DFT results

aqueous [Ni(C2H4O7P2)(H2O)4]²⁻, octahedral, triplet, ligand bound by 2 phosphoryl O, protonated at alcohol O; ligand, in any protonation state: 1-hydroxyethane-1,1-diphosphonate; ωB97M-V/SMD//B3LYP-D4 with no outer waters; Wiberg bond order from Ni to the ligand's phosphoryl O 0.21; smallest Ni–O(water) Wiberg bond index (WBI) 0.14; max Wiberg BO for Ni–aqua bonds 0.16